Calculated properties

With GFN1-xTB (tight binding), we obtain for As3 Ga3 In1 P1 (R3m, rhombohedral) ([1-100] axis strained uniaxially by +3%) a lowest optical phonon at the zone centre (negative if imaginary) of 29.14 cm⁻¹.

Calculations on Ni1 Ru2 Ti1 (P4/mmm, tetragonal) with PBEsol yield an energy of formation of -0.30 eV per atom.

Calculations on Au1 Ru1 (P-3m1, trigonal) with r2SCAN+SOC yield a volume of 15.6 Å³ per atom.

Calculations on Ge7 Si3 (R3m, rhombohedral) with GFN1-xTB (tight binding) yield a lowest optical phonon at the zone centre (negative if imaginary) of 42.71 cm⁻¹.

Calculations on Cu2 Ge1 Sn1 Y2 (P3m1, trigonal) with LDA yield a density of states within about 0.2 eV of the Fermi level of 0.166 states/eV per atom.

Calculations on ZnSc2GeN4 (I-4) with HSE06 yield a computed band gap of 3.99 eV.

With r2SCAN+D4, we obtain for Br1 Cl1 H2 K4 (P2/m, monoclinic) a volume of 28.1 Å³ per atom.

With r2SCAN, we obtain for Zn4S3Se (Cm) a lattice constant a of 14.31 Å, a lattice constant b of 3.855 Å, a lattice constant c of 6.674 Å, a density of 4.454 g/cm³, a mean distance to the nearest neighbour of 2.348 Å and a β of the conventional cell of 117.8 °.

With SevenNet-l3i5 (machine-learned potential), we obtain for Au1 Ga1 Zr1 (F-43m, cubic) a longitudinal speed of sound in a polycrystal of 3.883 km/s, a transverse speed of sound in a polycrystal of 1.604 km/s and an elastic Debye temperature of 195.2 K.

Calculations on Au2 Ge1 Hg1 Te4 (I-42m, tetragonal) ([100] axis strained uniaxially by -0.5%) with PBEsol yield a lowest optical phonon at the zone centre (negative if imaginary) of 18.49 cm⁻¹.

Calculations on In2Ga2AsP2Sb (P2) (-1% biaxial strain in the (100) plane) with HISS yield a volume of 24.9 Å³ per atom.

Calculations on Cd3HgS3Se (P3m1) with PBEsol yield an energy of formation of -0.51 eV per atom.

Calculations on YHBrI (P63mc) with r2SCAN+D3(BJ) yield a volume of 24.4 Å³ per atom.

Calculations on Al1 O4 W1 (Cmmm, orthorhombic) (+1.2% (010) biaxial strain) with r2SCAN yield a computed band gap of 0.00 eV.

Calculations on InZrCu4 (F-43m) with SCAN yield a density of states within about 0.2 eV of the Fermi level of 0.562 states/eV per atom.

With AM05, we obtain for Co1 Cu1 Fe3 (P2/m, monoclinic) (remark: doubtful: it includes the strain energy of another functional's geometry) an energy of mixing from CoCu4 and CoFe4 in the R-3m structure of 57.44 meV/atom.

With WC, we obtain for Ge2 Pd2 Y1 (I4/mmm, tetragonal) an energy of formation of -0.85 eV per atom.

With HSE06, we obtain for Ag1 Cd1 Zr1 (P6_3/mmc, hexagonal) a volume of 19.9 Å³ per atom.

With PBEsol, we obtain for VCo3 (Pm-3m) (remark: without LO-TO splitting) a top optical phonon of 282 cm⁻¹.

With PBEsol, we obtain for Cd2 Ir3 Zr2 (R-3m, rhombohedral) ([1-100] axis strained uniaxially by +2.4%) a lowest optical phonon at the zone centre (negative if imaginary) of 67.56 cm⁻¹.

Calculations on Bi1 Ca3 H3 Sb2 Zn3 (R3, rhombohedral) with PBEsol+U yield a hole mass (harmonic mean over directions) of 0.154 m_e.

Calculations on Br2 Cl4 In1 K2 Li1 (P1, triclinic) with r2SCAN yield a mean electron mass of 0.98 electron masses.

Calculations on Ag2 Cu1 Lu3 O6 (C2/m, monoclinic) with PBEsol yield a shear modulus (Hill average) of 34.61 GPa, a Young's modulus (Hill average) of 95.14 GPa, a highest zone-centre vibration of the computed cell of 638.4 cm⁻¹, an energy of mixing from LuCuO2 and LuAgO2 in the R-3m structure of 13.30 meV/atom, a Poisson's ratio (Hill average) of 0.374 and a longitudinal speed of sound in a polycrystal of 4.559 km/s.

Calculations on Nb2Ni4Al3Ge3 (I4/mmm) with r2SCAN yield an energy of formation of -0.32 eV per atom.